First-principles data

Si solute at the Cu Σ5(210)[001] STGB (fcc), 1.17 solute atoms per nm² by RPBE (remark: the same calculation in r2SCAN missed its lab check) -> energy change on moving the solute from its most stable bulk Cu site to the most stable segregation site (negative if bound) -0.35 eV